Computed values

rev-vdW-DF2 on r²SCAN+rVV10 geometries gives the reaction P=O + HCl → P(Cl)-OH of one molecule with one P=O bond in phosphosilicate glass with one P to eight Si (modelled as Si32P4O74) (lowest found in a search over such bonds) (remark: barely checked against measurements; the glass is a bond-switching model; probably about 0.2 eV too low, to judge by coupled cluster on molecules) a transition-state energy (relative to the free gas and the empty glass) of 0.69 eV. r²SCAN gives an O atom (neighbours In at 2.15 Å (which has 5 O), In at 2.15 Å (5 O), In at 2.16 Å (5 O), In at 2.26 Å (6 O)) in amorphous multicomponent oxide with In, Ga and Zn cations in a mole ratio of 10:1:1 (pristine structure from quench run 5) (remark: not checked against measurements; a learned potential made the glass) an initial-state O 1s binding-energy shift (relative to its element's mean in the defect-free film) of 0.27 eV. HSE06 (relaxed in HSE06) gives the F_O defect in a-In-Zn-O (In/Zn = 1/1) (oxygen position formerly bound to one zinc (1.97 Å) and three indium atoms (2.17, 2.17, 2.22 Å)) (remark: a learned potential made the glass; not checked against measurements; one site in one model) a reaction energy of filling the O vacancy (negative if favourable) (from ½F2, charge +2 when empty and +1 when filled, Fermi level at the conduction band minimum) of -4.88 eV. DD-PBE0 on HSE06 geometries predicts that In on Hf's site next to In on Hf's site in monoclinic HfO2 (P21/c) (charge -1, spin 1/2, about C1 symmetry, nucleus: Hf with 7 O at 2.01 to 2.26 Å, 3.65 Å from the atom with the most spin) (remark: this charge is never the stable one; the isotropic part lacks core polarization) has an isotropic ¹⁷⁷Hf hyperfine coupling a of -1.76 MHz and an axial ¹⁷⁷Hf hyperfine coupling b (A∥ = a + 2b) of 0.03 MHz.